Simulation summary

At the r²SCAN level, Mn at the Σ3 (111)[1-10] symmetric tilt grain boundary (coherent twin) in fcc Rh (substituting for Rh, 3.2 solute atoms per nm²) shows a d_min(Mn-Rh) of 2.68 Å, a Mn solute Bader net charge of 0.90 e, a grain boundary expansion relative to the clean boundary, measured along the boundary normal of 0.00 Å and a moment on the Mn solute atom of 3.67 μB.